The oxygen vacancy paired with a strontium-for-zirconium substitution in monoclinic zirconia in P21/c (charge +1, spin 1/2, on the O site with 3 Zr at a mean 2.09 Å, about C1 symmetry, nucleus: Zr with 7 O at 2.02 to 2.38 Å, 2.34 Å from the atom with the most spin) was studied in HSE06 hybrid DFT (remark: this charge is never the stable one), where its quadrupole coupling eQVzz/h of ⁹¹Zr equals -35.8 MHz, its field-gradient asymmetry η equals 0.71, its net spin on the atom (in its Voronoi cell) equals -0.010 electrons, its net s spin on the atom (in its PAW sphere) equals -0.003 electrons and its net d spin on the atom (in its PAW sphere) equals -0.008 electrons.